Computed values

monoclinic Cu2In2SeS3(110) slab in C2, No. 5, terminated by Cu over S, from the bulk band edges
functional: r2SCAN meta-GGA
electron affinity: 4.85 eV

triclinic Sr2Sc2(B2O5)(BO3)2(102) slab in P-1, No. 2, terminated by O over O and 2 O, from the bulk band edges
functional: r2SCAN meta-GGA
electron affinity: 1.11 eV

double perovskite strontium copper tellurate(001) slab, terminated by half a plane of Sr over O, from the bulk band edges
functional: HSE06 hybrid DFT
electron affinity: 0.98 eV

triclinic C12H8Hg2I4N6(111) slab in P-1, No. 2, terminated by I (out of C2N2I) over I, from the bulk band edges
functional: HSE06 hybrid DFT
electron affinity: 5.25 eV

monoclinic CaLaCrWO6(10-1) slab in Pc, No. 7, terminated by half a plane of O over O, CaLaCrW, O, 2 O and 2 O, from the bulk band edges
functional: r²SCAN+U
electron affinity: 2.72 eV

trigonal Na2BaMg(PO4)2(0001) slab in P-3, No. 147, terminated by half a plane of Ba over O, from the bulk band edges
functional: HSE06 hybrid DFT
electron affinity: -0.77 eV

orthorhombic ScVO4 (scandium orthovanadate) in Cmcm, No. 63, (112) face, terminated by O over O, O and VO, from the bulk band edges
functional: r2SCAN meta-GGA
electron affinity: 4.72 eV

tetragonal InAlSb2(110) slab in I-42d, No. 122, terminated by Sb over InAl, from the bulk band edges
functional: HSE06 hybrid DFT
electron affinity: 3.69 eV

orthorhombic MnTiSb2O8(010) slab in Cmmm, No. 65, terminated by 2 O over MnTiSb2O4, from the bulk band edges
functional: r²SCAN+U
electron affinity: 5.49 eV

chalcopyrite InAlAs2 in I-42d, (101) surface, ending in half a plane of As over In, from the bulk band edges
functional: HSE06 hybrid DFT
electron affinity: 3.60 eV

triclinic C18H28Cl4N4O10S2Zn(100) slab in P-1, No. 2, terminated by H over H (out of CH2), half a plane of H, C, CH (out of CH2) and H, from the bulk band edges
functional: r²SCAN+rVV10
electron affinity: 2.12 eV

CdC10N2H8I2 in Cmmm, (021) surface, ending in 4 H over C4I, from the bulk band edges
functional: r²SCAN+rVV10
electron affinity: 4.08 eV

tetragonal MgGa2SnN4(101) slab in I-42m, No. 121, terminated by half a plane of Mg over N, from the bulk band edges
functional: HSE06 hybrid DFT
electron affinity: 3.58 eV

orthorhombic BaMnO2Se(010) slab in Cmcm, No. 63, terminated by Se over Ba, from the bulk band edges
functional: r2SCAN meta-GGA
electron affinity: 4.61 eV

triclinic C7H5LaO7S(010) slab in P-1, No. 2, terminated by O over 2 H, from the bulk band edges
functional: r²SCAN+rVV10
electron affinity: 3.30 eV

kesterite Cu2BeSnSe4(102) slab, terminated by 2 Se over Cu2BeSnSe, from the bulk band edges
functional: r2SCAN meta-GGA
electron affinity: 4.91 eV